Calculated properties

Formula, Space group, System, measured, Functional, Remark, Result
Na₂SiP₂, Ibam, (130) face, -, r2SCAN, -, surface energy γ 0.43 J m⁻²
Ta₂Mn₃Si, P6₃/mmc, -, -, "r2SCAN, by a search for non-collinear orders", -, net moment μ_net with unconstrained spin directions 0.00 μB per formula unit
Ba₆La₂Ga₄O₁₅, Cc, -, -, r2SCAN, -, mean atomic volume 16.0 Å³ per atom
Ca₂Pd₂Ge, Fdd2, "(010) face, slab: large", -, r2SCAN, -, O adsorption energy (r2SCAN) -1.30 eV; ΔE_CO* (r2SCAN) -1.63 eV; r²SCAN adsorption energy difference ΔE_O − ΔE_CO 0.33 eV
Mn₅Co₆Si, Immm, -, -, r2SCAN, -, mass per unit volume 8.06 g cm⁻³; decomposition energy ΔEd (compound minus competing phases) 49 meV atom⁻¹; atomization energy per atom 4.34 eV atom⁻¹; N(EF) 0.49 per eV per atom
Hf₃ZnN, Cmcm, -, -, HSE06, -, computed band gap Eg 0.00 eV
Mg₂CdO₃, Immm, -, -, HSE06, -, computed band gap Eg 3.30 eV
Sr3Al2As4, C2/c, C on As's site, -, "r2SCAN+rVV10, against HSE06's band edges", -, depth of the deepest carbon defect level 0.18 eV; ionisation energy of the C acceptor (EA − E_VBM) 0.18 eV
Bi₈Te₃, R3̄m, -, -, r2SCAN, -, formation energy per atom -0.12 eV atom⁻¹
LiCuO, I4/mmm, -, -, HSE06, -, computed smallest valence-to-conduction band separation at the same k-point 3.07 eV; mass per unit volume 4.19 g cm⁻³; decomposition energy ΔEd (compound minus competing phases) -17 meV atom⁻¹
KVN₂, Pbca, -, -, r2SCAN, -, mass per unit volume 3.12 g cm⁻³; decomposition energy ΔEd (compound minus competing phases) -192 meV atom⁻¹; atomization energy per atom 4.72 eV atom⁻¹
Sr₂PdO₃, Immm, -, -, HSE06, -, computed band gap Eg 2.07 eV
layered hexagonal MgMoN₂, -, "neutral vacancy on the magnesium sublattice, Mg-rich", -, r2SCAN, -, formation enthalpy 2.23 eV
Sc₄TeS₂, Cmcm, -, -, r2SCAN, -, bulk modulus 89 GPa
β-bismuth iron oxide, -, -, -, r2SCAN+U, with spin-orbit coupling, decomposition energy ΔEd (compound minus competing phases) 36 meV atom⁻¹
Zn3O(SO4)2, P21/m, (101) surface, -, r2SCAN, -, VBM depth below vacuum 7.79 eV
Li₆MnCl₈, Fm3̄m, -, -, r2SCAN+U, -, bulk modulus 30 GPa
TiO2, P3221, -, "TiO2 (anatase, I41/amd): smallest direct gap 3.5 eV", HSE06, -, computed smallest valence-to-conduction band separation at the same k-point 5.24 eV
Ag₂BeSnS₄, I4̄, elements: metals, -, r2SCAN, -, E_form of the lowest-energy stoichiometric antisite pair 1.09 eV
Al₄SnC₄, P6₃mc, -, -, r2SCAN, -, mean atomic volume 12.5 Å³ per atom
AlB2-type yttrium disilicide, -, -, -, r2SCAN, -, formation energy per atom -0.55 eV atom⁻¹
Nb₂B, P3̄m1, -, -, r2SCAN, -, magnetization M 0.00 μB/atom
InGeO₃, P3̄1m, -, -, HSE06, -, computed smallest valence-to-conduction band separation at the same k-point 3.11 eV; computed energy gap including spin-orbit interaction 2.80 eV
Ba₂SiSe₄, P2₁/m, -, -, "the study of doping limits (r2SCAN, against HSE06's band edges)", -, n-type doping limit below the CBM 0.99 eV